Simulation summary

Within rev-vdW-DF2, tetragonal SnPb3O4 in #107 is found to have a volume per atom of 20 Å^3/atom.
A sheet of BN was studied in PBE, where its calculated minimum direct band gap equals 4.667 eV.
hexagonal ZrN in #194 was studied in r2SCAN (remark: doubtful), where its mean Fermi speed equals 6.228 10⁵ m/s.
Within PBEsol, tetragonal LiVF4 in #109 is found to have a highest spin magnetic moment among all atomic sites of 1.480 μB.